Within BEEF-vdW on rescaled rev-vdW-DF2 geometries, an atomic O overlayer on NiSi(010) with mixed Ni/Si termination (b < a < c, O coverage 5.2 nm⁻²) (remark: the same calculation in rev-vdW-DF2 missed its lab check on pure metals) is found to have an average binding energy per O with μ_O = E(H₂O, g) − E(H₂, g), negative if exothermic of -1.16 eV.

Within RPBE on rescaled rev-vdW-DF2 geometries, stepped Ru(10-15) with an adsorbed layer of atomic O (O areal density 14.8 atoms nm⁻²) (remark: the same calculation in rev-vdW-DF2 missed its lab check on pure metals) is found to have an average binding energy per O with μ_O = E(H₂O, g) − E(H₂, g), negative if exothermic of 0.49 eV.

Within rev-vdW-DF2, a layer of atomic oxygen on the (111) surface of platinum (O areal density 4.2 atoms nm⁻²) (remark: this method missed its lab check on pure metals) is found to have an average binding energy per O with μ_O = E(H₂O, g) − E(H₂, g), negative if exothermic of 1.20 eV.

Within r2SCAN+rVV10 on rescaled rev-vdW-DF2 geometries, an atomic O overlayer on CoAl(110) with mixed Al/Co termination (O areal density 4.4 atoms nm⁻²) (remark: the same calculation in rev-vdW-DF2 missed its lab check on pure metals; the slab may have a lower magnetic state) is found to have an average binding energy per O with μ_O = E(H₂O, g) − E(H₂, g), negative if exothermic of -1.12 eV.

a layer of atomic O on the N-terminated ε-TaN(10-11) surface (9.5 O atoms/nm²) was studied in rev-vdW-DF2 (remark: this method missed its lab check on pure metals; the layer reconstructs the surface, and other reconstructions may be lower; metastable, as a structure with a displaced host atom lies lower), where its average binding energy per O with μ_O = E(H₂O, g) − E(H₂, g), negative if exothermic equals -1.33 eV.

Within BEEF-vdW on rescaled rev-vdW-DF2 geometries, a layer of atomic oxygen on the (100) surface of copper (O areal density 5.1 atoms nm⁻²) (remark: the same calculation in rev-vdW-DF2 missed its lab check on pure metals) is found to have an average binding energy per O with μ_O = E(H₂O, g) − E(H₂, g), negative if exothermic of 0.56 eV.

Within BEEF-vdW on rescaled rev-vdW-DF2 geometries, a layer of atomic O on the ferromagnetic Ni(111) surface (O areal density 4.2 atoms nm⁻²) (remark: the same calculation in rev-vdW-DF2 missed its lab check on pure metals) is found to have an average binding energy per O with μ_O = E(H₂O, g) − E(H₂, g), negative if exothermic of 0.17 eV.